- Sc2RhAgBi2 (P-4m2): r2SCAN+rVV10 V/N 22.8 Å^3/atom